Simulation summary

Q: What does r2SCAN give for an In atom (bonded to 5 O; 3.75 Å from the defect) at an O vacancy (charge 0; the missing O was bonded to 1 Ga and 2 Zn; nearest metals Ga at 1.6 Å, Zn at 1.6 Å, Zn at 2.8 Å, Zn at 3.0 Å and Zn at 3.3 Å) in amorphous indium gallium zinc oxide with an atomic ratio of In:Ga:Zn = 2:1:1 (remark: such values missed their lab check, which had only other elements; a learned potential made the glass)?
A: The ¹¹⁵In C_Q is 287 MHz and the asymmetry parameter of the nuclear quadrupole interaction is 0.66.